First-principles data

Q: What does HSE give for Lu2CuAl3 (space group P3m1)?
A: The ΔE_f is -0.47 eV atom⁻¹.

Q: What does MACE-MPA-0 (machine-learned potential) give for orthorhombic InB₃P₂As₂ (space group Amm2)?
A: The ΔE_f is 0.17 eV atom⁻¹.

Q: What does PBEsol+D3 give for monoclinic Cu₂CdSiSe₂Te₂ (space group C2) (remark: doubtful: it includes the strain energy of another functional's geometry)?
A: The ΔE_f is -0.22 eV atom⁻¹.

Q: What does GGA-PBEsol give for orthorhombic Bi₂ZrO₅ (space group Cmc2₁)?
A: The ΔE_f is -1.99 eV atom⁻¹.